First-principles data

compound	symmetry	case	functional	remark	result
HgZnS2	Pmn21	-	r²SCAN	-	powder d_eff 16.4 pm/V; d_max for E(2ω) ∥ E(ω) 34.7 pm/V; Miller's rule coefficient Δ 0.080 pm/V
TiV2C2	Immm	-	r²SCAN	-	RMS atomic displacement (Ti, a axis, 298 K) 0.051 Å; RMS atomic displacement (Ti, b axis, 298 K) 0.083 Å; 298 K rms displacement ⟨u_c²⟩^(1/2) of titanium atoms 0.050 Å; RMS atomic displacement (V, a axis, 298 K) 0.050 Å; RMS atomic displacement (V, b axis, 298 K) 0.048 Å; 298 K rms displacement ⟨u_c²⟩^(1/2) of vanadium atoms 0.055 Å
SrCaCr2O8	I-4m2	-	r²SCAN	signs depend on the cell's orientation	electrooptic constant r13 1.02 pm/V; electrooptic constant r51 0.79 pm/V
Fe3Pt2	P4/mmm	-	GGA-PBEsol	-	resistivity ρ at 300 K 5.2 μΩ-cm
triclinic tungsten trioxide	P-1	electrons	HSE06 with spin–orbit coupling	-	thermopower at 600 K for a doping level of 1e+18 cm⁻³ -621 μV K⁻¹; thermopower at 600 K for a doping level of 1e+19 cm⁻³ -422 μV K⁻¹; thermopower at 600 K for a doping level of 1e+20 cm⁻³ -225 μV K⁻¹; thermopower at 600 K for a doping level of 1e+21 cm⁻³ -58 μV K⁻¹
layered LiCrO2	R-3m	at 300 K	r2SCAN+U	-	median heat-carrier speed in the most thermally conductive direction 4.0 km s⁻¹; median phonon scattering time for heat-carrying modes in the direction of best heat conduction 3.5 ps
C14 ScRu2	-	-	r²SCAN	-	298 K rms displacement ⟨u_c²⟩^(1/2) of scandium atoms 0.082 Å; r.m.s. amplitude of thermal vibration of Sc transverse to the c-axis at T = 298 K 0.085 Å; 298 K rms displacement ⟨u_c²⟩^(1/2) of ruthenium atoms 0.070 Å; r.m.s. amplitude of thermal vibration of Ru transverse to the c-axis at T = 298 K 0.075 Å
PdAuBi2	P-3m1	-	PBEsol with spin–orbit coupling	-	phonon energy at which the cumulative resistivity at 77 K reaches 50% of its total 7.1 meV
MgIn2Se4	R-3m	holes	HSE06 with spin–orbit coupling	-	(PF/τ)_max (300 K, abs(S) ≥ 100 μV/K) 6.4 ×10¹⁰ W/(m K² s)
Pt5AgP	P4/mmm	-	PBEsol with spin–orbit coupling	-	plasma frequency along the a axis 4.6 eV; Drude plasma energy ħω_p in the c direction 4.1 eV
DyCuW2O8	P-1	-	r²SCAN	-	Fröhlich polaron constant α of conduction electrons 3.45; electron polaron binding energy 175 meV; effective mass of the electron polaron 4.0 m_e; hole Fröhlich coupling constant 4.49; polaron binding energy E_p (holes) 232 meV; polaron-renormalised hole mass 9.7 m_e
BaSr4O5	C2/m	holes	HSE06 with spin–orbit coupling	-	maximum power factor per unit relaxation time (PF/τ) at room temperature 20 ×10¹⁰ W/(m K² s); maximum power factor per unit relaxation time (PF/τ) at 600 K 27 ×10¹⁰ W/(m K² s); maximum power factor per unit relaxation time (PF/τ) at 900 K 27 ×10¹⁰ W/(m K² s)